r²SCAN gives rhombohedral ScCrAs2 in R-3m a volume of 18.5 Å^3/atom.

PBEsol gives Ru3Mo3Ni2 in P4mm a volume of 13.4 Å^3/atom.

PBEsol predicts that triclinic Ag5In2Sn2 in P-1 has a volume of 20.1 Å^3/atom.

SevenNet-0 (machine-learned potential) predicts that Sr4SnP in P4/mmm has a volume of 38.1 Å^3/atom.

PBEsol predicts that PbSnS3 in Pnma has a volume of 23.0 Å^3/atom.

PBEsol gives monoclinic Cu4Li3 in C2/m a volume of 12.0 Å^3/atom.

SevenNet-l3i5+D3(BJ) (machine-learned potential) predicts that monoclinic CaBi2O4 in C2/m has a volume of 17.2 Å^3/atom.

r²SCAN gives tetragonal ordered YAs0.2Sb0.8 in I4/mmm a volume of 28.9 Å^3/atom.

SevenNet-l3i5+D3(BJ) (machine-learned potential) predicts that orthorhombic CsKNiCl5 in Imm2 has a volume of 29.9 Å^3/atom.

PET-OMat-S (machine-learned potential) predicts that trigonal Ti2Ni3Si4 in P-3m1 has a volume of 14.3 Å^3/atom.

r2SCAN+D4 gives In4GaAsSb4 in Imm2 a volume of 32.2 Å^3/atom.

LDA predicts that monoclinic CaMg2Hg3O6 in C2/m has a volume of 14.1 Å^3/atom.